{"formula": "Pd2Fe5Cr", "sg": "I4/mmm, #139", "xc": "v2-sregTM", "remark": "doubtful", "DOS within ~0.2 eV of EF [states/eV per atom]": 0.858, "spin polarisation of the electronic states near the Fermi level [%]": -29.64, "largest atomic spin magnetic moment [μB]": 2.446}
{"formula": "Fe2Hf", "sg": "Fd-3m, #227", "xc": "HSE06", "DOS within ~0.2 eV of EF [states/eV per atom]": 0.317, "spin polarisation of the electronic states near the Fermi level [%]": 7.50, "largest atomic spin magnetic moment [μB]": 2.614}
{"formula": "MoCo4Ta5", "sg": "P4/mmm, #123", "xc": "r2SCAN-L", "DOS within ~0.2 eV of EF [states/eV per atom]": 1.125}
{"formula": "InVO3", "sg": "P63/mmc, #194", "xc": "PBEsol", "DOS within ~0.2 eV of EF [states/eV per atom]": 0.880, "spin polarisation of the electronic states near the Fermi level [%]": 98.66, "largest atomic spin magnetic moment [μB]": 1.935}
{"formula": "layered NiLiO2", "xc": "TPSS", "DOS within ~0.2 eV of EF [states/eV per atom]": 0.559, "average vF [10⁵ m/s]": 1.722, "spin polarisation of the electronic states near the Fermi level [%]": 100, "largest atomic spin magnetic moment [μB]": 0.819}
{"formula": "Ni3CoRu4", "sg": "Imm2, #44", "xc": "PBEsol", "DOS within ~0.2 eV of EF [states/eV per atom]": 1.170, "spin polarisation of the electronic states near the Fermi level [%]": -3.40, "largest atomic spin magnetic moment [μB]": 1.011}
{"formula": "Rh2YP2", "sg": "P4/nmm, #129", "xc": "OFR2", "DOS within ~0.2 eV of EF [states/eV per atom]": 0.504}
{"formula": "CdPt2Sc", "sg": "P4/mmm, #123", "case": "at 5 GPa", "xc": "SCAN", "DOS within ~0.2 eV of EF [states/eV per atom]": 0.245, "average vF [10⁵ m/s]": 8.599}
{"formula": "Y3GeC", "sg": "Pm-3m, #221", "case": "fixed Y3SnC cell", "xc": "r²SCAN", "DOS within ~0.2 eV of EF [states/eV per atom]": 0.453}
{"formula": "LiTiSn2O6", "sg": "I4/m", "xc": "MS2", "DOS within ~0.2 eV of EF [states/eV per atom]": 0.236}
{"formula": "ReTa4", "sg": "I4/m, #87", "case": "at 15 GPa", "xc": "WC", "DOS within ~0.2 eV of EF [states/eV per atom]": 0.750}
{"formula": "AuIn2SnBi", "sg": "P3m1", "xc": "r²SCAN", "DOS within ~0.2 eV of EF [states/eV per atom]": 0.461}
{"formula": "Au5Mo", "sg": "P-62m, #189", "case": "+1% (0001) biaxial strain", "xc": "PBEsol", "DOS within ~0.2 eV of EF [states/eV per atom]": 0.567, "spin polarisation of the electronic states near the Fermi level [%]": 16.91, "largest atomic spin magnetic moment [μB]": 0.648, "strain energy [meV atom⁻¹]": 3.560, "average of the two in-plane principal stresses (tension taken as positive) [GPa]": 3.060}
{"formula": "Pt8Mg", "sg": "I4/mmm, #139", "xc": "LAK", "DOS within ~0.2 eV of EF [states/eV per atom]": 0.894}
{"formula": "VTa3C4", "sg": "Pm-3m, #221", "case": "ε_[001] = +0.8%, uniaxial", "xc": "TASK", "DOS within ~0.2 eV of EF [states/eV per atom]": 0.426}
{"formula": "Ti3Mo", "sg": "Imma", "xc": "PBEsol", "remark": "doubtful: the average over energy may be far from the value at the Fermi level itself, and can even change the other way", "DOS within ~0.2 eV of EF [states/eV per atom]": 1.425}
{"formula": "Y3SiN", "sg": "Pm-3m, #221", "case": "fixed Y3GeN cell", "xc": "N12", "DOS within ~0.2 eV of EF [states/eV per atom]": 0.553}
{"formula": "WNbTe4", "sg": "Cm, #8", "xc": "r2SCAN+rVV10", "DOS within ~0.2 eV of EF [states/eV per atom]": 0.474}
{"formula": "C40 NbSi2", "sg": "P6422, #181", "xc": "LDA", "DOS within ~0.2 eV of EF [states/eV per atom]": 0.387}
{"formula": "WAs2", "sg": "C2/m, #12", "case": "+1.2% (100) biaxial strain", "xc": "r²SCAN", "DOS within ~0.2 eV of EF [states/eV per atom]": 0.349, "strain energy [meV atom⁻¹]": 4.089, "average of the two in-plane principal stresses (tension taken as positive) [GPa]": 3.348}
{"formula": "Al4Rh2Fe", "sg": "I4/mmm, #139", "xc": "WC", "DOS within ~0.2 eV of EF [states/eV per atom]": 0.404}
{"formula": "CoMn4Hf5", "sg": "P4/mmm, #123", "case": "fixed Hf5Ru4Co cell", "xc": "PBEsol", "DOS within ~0.2 eV of EF [states/eV per atom]": 0.988, "spin polarisation of the electronic states near the Fermi level [%]": -64.24, "largest atomic spin magnetic moment [μB]": 1.084}
{"formula": "RuCeSbO", "sg": "P4/nmm, #129", "case": "fixed CeRuAsO cell", "xc": "PBEsol", "DOS within ~0.2 eV of EF [states/eV per atom]": 1.234, "spin polarisation of the electronic states near the Fermi level [%]": 36.08, "GH [GPa]": 63.75, "E_Hill [GPa]": 169.6, "elastic stiffness c11 [GPa]": 257.5, "elastic stiffness c12 [GPa]": 157.2}
{"formula": "Ta8Ge", "sg": "I4/mmm", "xc": "PBEsol", "DOS within ~0.2 eV of EF [states/eV per atom]": 0.905}
{"formula": "Sn3Se4", "sg": "C2/m, #12", "case": "ε_biax = -3% in the (001) plane, all other strains zero", "xc": "HSE06", "DOS within ~0.2 eV of EF [states/eV per atom]": 0.284}
{"formula": "Ag3Cl5", "sg": "C2/m, #12", "case": "+3% [010] uniaxial strain, lateral dimensions fixed", "xc": "HSE06", "DOS within ~0.2 eV of EF [states/eV per atom]": 0.176}
{"formula": "InZr4Li", "sg": "Cmmm, #65", "xc": "PBEsol", "DOS within ~0.2 eV of EF [states/eV per atom]": 0.792, "GH [GPa]": 27.49, "E_Hill [GPa]": 73.25, "Poisson's ratio (Hill)": 0.332, "polycrystalline longitudinal elastic wave velocity vl [km s⁻¹]": 4.136, "vt (polycrystal) [km s⁻¹]": 2.072}
{"formula": "rocksalt CoO", "sg": "Fm-3m, #225", "case": "+0.8% (110) biaxial strain", "xc": "PBEsol", "remark": "not the ground state", "DOS within ~0.2 eV of EF [states/eV per atom]": 1.954, "average vF [10⁵ m/s]": 1.386, "spin polarisation of the electronic states near the Fermi level [%]": -68.89, "largest atomic spin magnetic moment [μB]": 2.354, "strain energy [meV atom⁻¹]": -0.671, "average of the two in-plane principal stresses (tension taken as positive) [GPa]": -1.115, "experiment": "unstrained CoO (NaCl type, Fm-3m): ordered moment 3.8 μB (for Co, extrapolated to 0 K)"}
{"formula": "Zr2C", "sg": "P-3m1", "xc": "LDA", "DOS within ~0.2 eV of EF [states/eV per atom]": 0.738, "average vF [10⁵ m/s]": 2.814}
{"formula": "W4TiTa", "sg": "C2/m, #12", "case": "ε_[010] = +1.6%, uniaxial", "xc": "vdW-DF-cx", "DOS within ~0.2 eV of EF [states/eV per atom]": 0.689}
{"formula": "CPb3", "sg": "Pmmn, #59", "xc": "OFR2", "DOS within ~0.2 eV of EF [states/eV per atom]": 0.462}
{"formula": "ZnSnSSe", "sg": "P63mc, #186", "case": "fixed HgZnSSe cell", "xc": "PBEsol", "DOS within ~0.2 eV of EF [states/eV per atom]": 0.080}